DFT results

alpha-cristobalite SiO2 (101) surface carrying 4.9 × 10¹⁴ single silanols/cm², band of the O-H stretch of hydrogen-bonded OH bonded to Si (one mode per cell) at the reacting site after the step O-Hf(OMe)3* → O-HfH(OMe)2* + H2C=O (earlier: Hf(OMe)4 monomer binds at O-H and loses OMe as MeOH), cell area 1.6 nm² by PBEsol (remark: such values missed their lab check in r2SCAN+rVV10; another conformer than in r2SCAN+rVV10; the product may have lower forms) → wave number (harmonic) 3029 cm-1
hexagonal La2O3 (space group #164), Si_{La}, charge -1, Cs symmetry, local vibrational mode: the highest of 2, mainly a stretch of O-Si by r2SCAN (remark: its lab check passed, but had no case like this; the structure may be metastable in r2SCAN) → wave number within the harmonic approximation 672 cm-1, ω_harm (defect ²⁸Si → ³⁰Si) 666 cm-1, harmonic vibrational frequency with ¹⁸O substituted for ¹⁶O at an O site 1.73 Å from the defect Si atom 650 cm-1
InP, N_{P}–Si_{In} complex, charge +1, C3v symmetry, local vibrational mode: the 2nd highest of 6, 2-fold degenerate by HSE06 at r²SCAN's lattice → harmonic wavenumber for a supercell of 64 lattice sites with single-k-point sampling 417 cm-1
cubic Y2O3 (space group #206), Al_{Y}–O_{i} complex, charge +2, C1 symmetry, local vibrational mode: the highest of 3 by PBEsol at r²SCAN's lattice (remark: its lab check passed, but had no case like this) → wave number within the harmonic approximation 870 cm-1
Ru(0001), with a quarter layer of O in hcp hollows (2×2), band of the antisymmetric N-C stretch of CH3 bonded to N (the higher in wavenumber of 2 such; 2 modes per cell) at the reacting site after the step Ti(NMe2)4 → Ti(NMe2)3* + NMe2*, cell area 1.0 nm² by rev-vdW-DF2 (remark: such values missed their lab check in r2SCAN+rVV10; the product may have lower forms) → mean harmonic wavenumber weighted by IR intensity 1137 cm-1
β-Si3N4(0001) with 6.0 NH2/nm² and 6.0 NH/nm², band of the antisymmetric Mo-Cl stretch of Cl bonded to Mo (one mode per cell) at the reacting site after the step N-MoCl4* + NH3 → N-MoCl3(NH2)* + HCl (earlier: MoCl5 binds at N-H and loses Cl as HCl; one surface proton had also moved), cell area 1.5 nm² by rev-vdW-DF2 (remark: such values missed their lab check in r2SCAN+rVV10; the product may have lower forms; less sure, as it couples to atoms that were held) → wave number (harmonic) 318 cm-1
hydroxylated (001) face of monoclinic-phase HfO2 with bridge-bonded OH at an areal density of 7.6 nm⁻², band of the O-H stretch of hydrogen-bonded OH bonded to two Hf (4 modes per cell), cell area 1.1 nm² by PBEsol (remark: such values missed their lab check in r2SCAN+rVV10) → mean harmonic wavenumber weighted by IR intensity 3146 cm-1
bare molybdenum (110) substrate, band of the bend of CH bonded to two C and Mo (mixed with the C-C stretch of CH bonded to two C and Mo; the higher in wavenumber of 2 such; one mode per cell) at the reacting site before the step C5H5* + H* → CpH (earlier: CpH dissociates at a bond to H), cell area 1.1 nm² by r²SCAN+rVV10 (remark: such values missed their lab check in r2SCAN+rVV10) → wave number (harmonic) 1354 cm-1
otherwise H-covered Si(110), band of the symmetric B-H stretch of BH2 bonded to two Ge (one mode per cell) at the reacting site after the step B2H6(g) → BH3* + BH3(g) (at two bonded surface atoms (bare Ge and bare Ge)), 1.3 nm² cell by PBEsol (remark: the product may have lower forms) → wave number (harmonic) 2477 cm-1
Si2N2O (space group Cmc21), B on Si's site, charge +1, C1 symmetry, local vibrational mode: the 3rd highest of 3, in a phonon gap by RPBE at r²SCAN's lattice (remark: its lab check passed, but had no case like this) → wave number within the harmonic approximation 814 cm-1
2H-MoS2, N_{S}–O_{S} complex, 2H polytype, at the measured lattice, charge -1, C3v symmetry, local vibrational mode: the 3rd highest of 3, shared by the defect's N and O by PBEsol → wave number within the harmonic approximation 520 cm-1
Ir(111), with a quarter layer of O in fcc hollows (2×2), band of the rock of CH2 bonded to C and Ir (mixed with the skeletal bend at C bonded to three C and Pt; one mode per cell) at the reacting site after the step Pt(MeCp)Me3 → C9H15Pt* + H* (Pt(MeCp)Me3 dissociates at a C-H bond of the ring's methyl), 1.0 nm² cell by PBEsol (remark: such values missed their lab check in r2SCAN+rVV10; the product may have lower forms; less sure, as it couples to atoms that were held) → wave number (harmonic) 333 cm-1